Computed values

We ran transition-state theory on rev-vdW-DF2//r2SCAN+rVV10 on the reaction N-H* + MoO2Cl2 → N-MoO2Cl* + HCl at a full inhibitor layer of phenol (bound by phenol → C6H5O* + H*; 1.7 per nm²) on NH₂/NH-terminated amorphous Si₃N₄ (4.3 NH₂/nm², 4.3 NH/nm²) (1.16 nm² periodic slab, gas held at 10 Pa) (remark: not checked against measurements; its edge-sharing tetrahedra may be unusually reactive; one patch of a glass that a learned potential made; the slab has a lower form; with estimated vibrations) and found that its kB T² d ln k/dT for the reaction from the adsorbed state at 400 °C is 1.21 eV, its log10(k/s⁻¹) from the adsorbed state at 400 °C is 4.1, its log10 of the backward rate constant (s⁻¹) at 400 °C is 10.5, its Arrhenius activation energy for desorption of the gaseous product at 400 °C is 0.42 eV, its decadic logarithm of the rate constant for release of the gaseous product from the surface in s⁻¹ at 400 °C is 12.1 and its decadic logarithm of the reaction probability per incident molecule at 400 °C is -4.4.

We ran transition-state theory on r2SCAN+rVV10 on the reaction O-H* + HfCp2Me2 → O-Hf(C5H5)2Me* + CH4 (HfCp2Me2 = bis(cyclopentadienyl)dimethylhafnium) at a full inhibitor layer of bis(dimethylamino)dimethylsilane (bound by SiMe2(NMe2)2 + H* → SiC4H12N* + C2H7N; 1.7 per nm²) on amorphous HfO2 with 6.7 OH per nm² (1.19 nm² cell, gas at 10 Pa) (remark: not checked against measurements; one patch of a glass that a learned potential made; with estimated vibrations) and found that its kB T² d ln k/dT for the reaction from the adsorbed state at 250 °C is 2.01 eV, its log₁₀ of the Arrhenius prefactor for the surface reaction starting from the adsorbed state, in s⁻¹, at 250 °C is 11.3, its log10(k/s⁻¹) from the adsorbed state at 250 °C is -8.1, its log10 of the backward rate constant (s⁻¹) at 250 °C is -8.2 and its decadic logarithm of the reaction probability per incident molecule at 250 °C is -21.0.

When the reaction Si-H* + aniline → Si-NHPh* + H2 on Si-H-terminated α-cristobalite SiO₂(101) (4.9 groups/nm²) (1.63 nm² periodic slab, gas held at 10 Pa) is calculated with transition-state theory on r2SCAN+rVV10 (remark: this method missed its lab check on sticking probabilities), the kB T² d ln k/dT for the reaction from the adsorbed state at 250 °C is 1.74 eV, the log₁₀ of the Arrhenius prefactor for the surface reaction starting from the adsorbed state, in s⁻¹, at 250 °C is 11.9, the log10(k/s⁻¹) from the adsorbed state at 250 °C is -4.8, the log10 of the backward rate constant (s⁻¹) at 250 °C is -12.1 and the decadic logarithm of the reaction probability per incident molecule at 250 °C is -18.1.

We ran transition-state theory on optB88-vdW//r2SCAN+rVV10 on the reaction SiH3(NiPr2) → SiH2(NiPr2)* + H* (SiH3(NiPr2) = (diisopropylamino)silane) at a full inhibitor layer of butanethiol (bound by BuSH → C4H9S* + ½ H2; 5.7 per nm²) on clean Ru(0001) (1.57 nm² periodic slab, gas held at 10 Pa) (remark: not checked against measurements; from a constrained structure, not a true saddle; with estimated vibrations) and found that its kB T² d ln k/dT for the reaction from the adsorbed state at 250 °C is 5.20 eV, its log10(k/s⁻¹) from the adsorbed state at 250 °C is -37.4 and its decadic logarithm of the reaction probability per incident molecule at 250 °C is -51.2.

We ran transition-state theory on HSE06-D3(BJ)//r2SCAN+rVV10 on the reaction N-H* + Hf(MeCp)2Me2 → N-Hf(MeCp)2Me* + CH4 (with that N pulled off the surface in the product's settled form, so that the unit has no bond to the surface; Hf(MeCp)2Me2 = dimethylbis(methylcyclopentadienyl)hafnium) on AlN(0001) with 0.75 ML NH₂ + 0.25 ML NH₃ on the surface Al atoms (1.00 nm² periodic slab, gas held at 10 Pa) (remark: r2SCAN+rVV10 missed its lab check on sticking probabilities; the polar slab has an unscreened field; the saddle covers only part of the step) and found that its kB T² d ln k/dT for the reaction from the adsorbed state at 250 °C is 2.16 eV, its log10(k/s⁻¹) from the adsorbed state at 250 °C is -9.3 and its decadic logarithm of the reaction probability per incident molecule at 250 °C is -20.0.

We ran transition-state theory on r2SCAN+rVV10 on the reaction [C2H5O]* + MoCl5 → Cl* + [C2H5O]MoCl4 at a full inhibitor layer of ethanol (bound by EtOH + OH* → C2H5O* + H2O; 4.7 per nm²), less one molecule per cell, on amorphous Ta₂O₅ surface bearing 4.7 OH groups per nm² (1.27 nm² periodic slab, gas held at 10 Pa) (remark: not checked against measurements; from a constrained structure, not a true saddle; one patch of a glass that a learned potential made; the slab has a lower form; the top may be a constrained point on the way into the layer; with estimated vibrations) and found that its kB T² d ln k/dT for the reaction from the adsorbed state at 400 °C is 0.80 eV, its log₁₀ of the Arrhenius prefactor for the surface reaction starting from the adsorbed state, in s⁻¹, at 400 °C is 12.5, its log10(k/s⁻¹) from the adsorbed state at 400 °C is 6.5 and its decadic logarithm of the reaction probability per incident molecule at 400 °C is -2.7.

We ran transition-state theory on optB88-vdW//r2SCAN+rVV10 on the reaction WCl5 → WCl4* + Cl* at a full inhibitor layer of acetylacetone (enol) (bound by Hacac → C5H7O2* + ½ H2; 2.7 per nm²), less one molecule per cell, on bare W(110) (1.48 nm² cell, gas at 10 Pa) (remark: not checked against measurements; with estimated vibrations) and found that its kB T² d ln k/dT for the reaction from the adsorbed state at 400 °C is 0.32 eV, its log10(k/s⁻¹) from the adsorbed state at 400 °C is 10.8, its log10 of the backward rate constant (s⁻¹) at 400 °C is 12.9 and its log10 of the forward rate per site in s⁻¹ at 400 °C, ignoring the reverse reaction is 4.0.

We ran transition-state theory on rev-vdW-DF2//r2SCAN+rVV10 on the reaction O-H* + SiMe2(nBu)(NMe2) → O-SiMe2(nBu)* + HNMe2 (SiMe2(nBu)(NMe2) = butyl(dimethylamino)dimethylsilane) on amorphous Al2O3 with 7.2 OH per nm² (2.22 nm² cell, gas at 10 Pa) (remark: this method missed its lab check on sticking probabilities; a lower path may exist; one patch of a glass that a learned potential made; the slab has a lower form) and found that its kB T² d ln k/dT for the reaction from the adsorbed state at 250 °C is 0.95 eV, its log10(k/s⁻¹) from the adsorbed state at 250 °C is 3.0, its log10 of the backward rate constant (s⁻¹) at 250 °C is -1.8 and its decadic logarithm of the reaction probability per incident molecule at 250 °C is -7.5.

We ran transition-state theory on r2SCAN+rVV10 on the reaction O-H* + MoO2Cl2 → O-MoO2Cl* + HCl at a full inhibitor layer of 3-hexyne (bound by hexyne + H* → C6H11*; 2.7 per nm²), less one molecule per cell, on amorphous MoO₃, OH coverage 4.1 nm⁻² (native MoOx model) (1.46 nm² periodic slab, gas held at 10 Pa) (remark: not checked against measurements; from a constrained structure, not a true saddle; one patch of a glass that a learned potential made; the products lie above the transition state; with estimated vibrations) and found that its kB T² d ln k/dT for the reaction from the adsorbed state at 400 °C is 0.73 eV, its log₁₀ of the Arrhenius prefactor for the surface reaction starting from the adsorbed state, in s⁻¹, at 400 °C is 13.2, its log10(k/s⁻¹) from the adsorbed state at 400 °C is 7.8 and its decadic logarithm of the reaction probability per incident molecule at 400 °C is -5.2.

When the reaction [C2H5O]* + Mo(PhEt)2 → [C2H5O]Mo(PhEt)* + PhEt (Mo(PhEt)2 = bis(ethylbenzene)molybdenum) at a full inhibitor layer of ethanol (bound by EtOH → C2H5O* + ½ H2; 6.7 per nm²), less one molecule per cell, on clean TiN(100) (1.78 nm² periodic slab, gas held at 10 Pa) is calculated with transition-state theory on r2SCAN+rVV10 (remark: not checked against measurements; an unconfirmed saddle; with estimated vibrations), the kB T² d ln k/dT for the reaction from the adsorbed state at 250 °C is 2.43 eV, the log₁₀ of the Arrhenius prefactor for the surface reaction starting from the adsorbed state, in s⁻¹, at 250 °C is 12.8, the log10(k/s⁻¹) from the adsorbed state at 250 °C is -10.6, the log10 of the backward rate constant (s⁻¹) at 250 °C is 6.2 and the decadic logarithm of the reaction probability per incident molecule at 250 °C is -21.6.

We ran transition-state theory on rev-vdW-DF2//r2SCAN+rVV10 on the reaction O-H* + Ru(EtCp)2 → O-Ru(EtCp)* + EtCpH (Ru(EtCp)2 = bis(ethylcyclopentadienyl)ruthenium) at a full inhibitor layer of trimethoxy(propyl)silane (bound by Si(nPr)(OMe)3 + H* → SiC5H13O2* + CH4O; 2.0 per nm²), less one molecule per cell, on amorphous TiO₂ surface bearing 4.1 OH groups per nm² (1.46 nm² periodic slab, gas held at 10 Pa) (remark: not checked against measurements; one patch of a glass that a learned potential made; with estimated vibrations) and found that its kB T² d ln k/dT for the reaction from the adsorbed state at 250 °C is 1.58 eV, its log10(k/s⁻¹) from the adsorbed state at 250 °C is -2.1, its log10 of the backward rate constant (s⁻¹) at 250 °C is 5.3, its Arrhenius activation energy for desorption of the gaseous product at 250 °C is 1.66 eV, its decadic logarithm of the rate constant for release of the gaseous product from the surface in s⁻¹ at 250 °C is 2.3 and its log10 of the forward rate per site in s⁻¹ at 250 °C, ignoring the reverse reaction is -9.3.

We ran transition-state theory on r2SCAN+rVV10 on the reaction [C4H10O3P]* + HfCl4 → Cl* + [C4H10O3P]HfCl3* at a full inhibitor layer of butylphosphonic acid (bound by BuPO3H2 → PC4H10O3* + ½ H2; 5.4 per nm²) on clean Cu(111) (1.48 nm² periodic slab, gas held at 10 Pa) (remark: not checked against measurements; a higher saddle may lie on the way; an inhibitor lifts off the surface, over an unknown barrier; from a constrained structure, not a true saddle; includes a rearrangement of the surface; the top may be a constrained point on the way into the layer; with estimated vibrations) and found that its kB T² d ln k/dT for the reaction from the adsorbed state at 250 °C is 0.64 eV, its log₁₀ of the Arrhenius prefactor for the surface reaction starting from the adsorbed state, in s⁻¹, at 250 °C is 12.7, its log10(k/s⁻¹) from the adsorbed state at 250 °C is 6.6, its log10 of the backward rate constant (s⁻¹) at 250 °C is 8.1 and its log10 of the forward rate per site in s⁻¹ at 250 °C, ignoring the reverse reaction is -3.8.

We ran transition-state theory on optB88-vdW//r2SCAN+rVV10 on the reaction O-H* + HfCl4 → O-HfCl3* + HCl at a full inhibitor layer of aniline (bound by aniline + OH* → C6H6N* + H2O; 2.3 per nm²), less one molecule per cell, on m-ZrO₂(1̄11) hydroxylated with 4.5 bridging OH nm⁻² (1.33 nm² periodic slab, gas held at 10 Pa) (remark: not checked against measurements; from a constrained structure, not a true saddle; the true top may be higher; with estimated vibrations) and found that its kB T² d ln k/dT for the reaction from the adsorbed state at 250 °C is 0.84 eV, its log10(k/s⁻¹) from the adsorbed state at 250 °C is 5.1 and its decadic logarithm of the reaction probability per incident molecule at 250 °C is 0.0.

We ran transition-state theory on optB88-vdW//r2SCAN+rVV10 on the reaction Mo(CO)6 → Mo(CO)5* + CO on Cu2O(100) with 5.6 bridging OH per nm² (a model of copper's native oxide) (1.43 nm² cell, gas at 10 Pa) (remark: r2SCAN+rVV10 missed its lab check on sticking probabilities) and found that its kB T² d ln k/dT for the reaction from the adsorbed state at 250 °C is 1.01 eV, its log10(k/s⁻¹) from the adsorbed state at 250 °C is 2.3, its log10 of the backward rate constant (s⁻¹) at 250 °C is 8.7 and its decadic logarithm of the reaction probability per incident molecule at 250 °C is -10.0.

When the reaction Mo(CO)5* + H2 → Mo(CO)4(H2)* + CO on Si(100)-(2×1), with one H on each dimer atom, carrying the product of Mo(CO)6 → Mo(CO)5* + CO (1.18 nm² periodic slab, gas held at 10 Pa) is calculated with transition-state theory on rev-vdW-DF2//r2SCAN+rVV10 (remark: not checked against measurements; a lower path may exist; the ligand could probably leave far faster unaided), the kB T² d ln k/dT for the reaction from the adsorbed state at 250 °C is 1.56 eV, the log10(k/s⁻¹) from the adsorbed state at 250 °C is -2.9, the log10 of the backward rate constant (s⁻¹) at 250 °C is 8.2 and the decadic logarithm of the reaction probability per incident molecule at 250 °C is -15.1.

We ran transition-state theory on optB88-vdW//r2SCAN+rVV10 on the reaction Mo-[C3H7Si]* + MoCl5 → Mo-MoCl4* + [C3H7Si]Cl at a full inhibitor layer of trichloro(propyl)silane (bound by Si(nPr)Cl3 → SiC3H7* + 3 Cl*; 2.0 per nm²) on clean Mo(110) (1.54 nm² periodic slab, gas held at 10 Pa) (remark: not checked against measurements; a higher saddle may lie on the way; from a constrained structure, not a true saddle; with estimated vibrations) and found that its kB T² d ln k/dT for the reaction from the adsorbed state at 400 °C is 1.46 eV, its log10(k/s⁻¹) from the adsorbed state at 400 °C is 2.3 and its log10 of the forward rate per site in s⁻¹ at 400 °C, ignoring the reverse reaction is 1.1.